According to HSE06 on r²SCAN geometries, an O atom (bonded to 2 In, 1 Ga and 1 Zn; 2.58 Å from the defect) at an O vacancy (charge +2; the missing O was bonded to 2 Ga and 1 Zn; nearest metals Ga at 2.1 Å, Zn at 2.2 Å, Ga at 2.6 Å, Zn at 3.0 Å and In at 3.2 Å) in amorphous InGaZnO4 (remark: such values missed their lab check; a learned potential made the glass) has a C_Q (e²qQ/h) of ¹⁷O of -3.10 MHz.